At the PBEsol level, bismuth vanadate (C2/m, #12) shows a calculated band gap Eg of 2.55 eV.

According to HSE06, intermetallic CaTi2Ir3 (P4/mmm, #123) has a DOS within ~0.2 eV of EF of 0.395 states/eV per atom.

According to AM05, spinel MgAl2Se4 has an incompressibility of 66 GPa.

According to rigid-ion Morse (force field), SrMg2Ti2O7 (Imm2) (remark: doubtful; without LO-TO splitting) has an ω_max(Γ) of 746 cm-1.

According to r²SCAN, gadolinium oxyselenide (P-3m1, #164) has a net spin moment of 2.80 μB/atom.

At the M11 level, Rb3At2IBr3Cl3 (Cm, #8) shows a calculated min. direct gap of 7.552 eV.

According to PET-OMat-S+D3(BJ) (machine-learned potential), zirconium disulfide (P6_3mc, #186) (+3% uniaxial strain along [11-20]) has a lowest zone-center optical phonon frequency (negative if imaginary) of 28.61 cm-1.

At the HSE06+D3(BJ) level, P2Se (P2_1/m, #11) shows an enthalpy of formation of -0.02 eV atom⁻¹.